Calculated properties

a shorted capacitor of wurtzite Al0.67Sc0.33N (0001) between Ta-ended TaN(111) electrodes, 8 cation planes thick, ordered alloy with zigzag chains of the rarer cation, rock-salt TaN strained to fit the film, abrupt single-domain model, polarized from bottom to top, with one N moved from the film's outermost layer into the electrode at the top interface, one per 55 Å², neutral cell, planes counted from the interface that the polarization points away from | r2SCAN+rVV10 (remark: not checked against measurements; the electrode is strained by up to 5.4%; an electrode reconstructed; the defect may be spread over several sites) | defect-induced band shift relative to the Fermi level in cation plane 7: 0.10 eV | defect-induced band shift relative to the Fermi level in cation plane 8: -0.08 eV
short-circuited IrAl(110)/Hf0.5Zr0.5O2(001)/IrAl(110) capacitor with a ferroelectric Pca2_1 film, 8 cation planes thick, ordered alloy, CsCl-type IrAl strained to fit the film, abrupt single-domain model, polarization counted from cubic fluorite, polarized from bottom to top, with one O moved from the film's outermost layer into the electrode at the top interface, one per 79 Å², neutral cell, planes counted from the interface that the polarization points away from | r2SCAN+rVV10 (remark: not checked against measurements; an electrode reconstructed; the defect may be spread over several sites) | defect-induced band shift relative to the Fermi level in cation plane 7: -0.21 eV | defect-induced band shift relative to the Fermi level in cation plane 8: -0.07 eV
wurtzite Al0.67Sc0.33N(0001) film sandwiched between Rh-terminated RhAl(001) electrodes under short-circuit conditions, 8 cation planes thick, ordered alloy with zigzag chains of the rarer cation, CsCl-type RhAl strained to fit the film, abrupt single-domain model, polarized from bottom to top, with one N moved from the film's outermost layer into the electrode at the top interface, one per 83 Å², neutral cell, planes counted from the interface that the polarization points away from | r2SCAN+rVV10 (remark: not checked against measurements; the electrode is strained by up to 5.3%) | defect-induced band shift relative to the Fermi level in cation plane 7: 0.11 eV | defect-induced band shift relative to the Fermi level in cation plane 8: 0.20 eV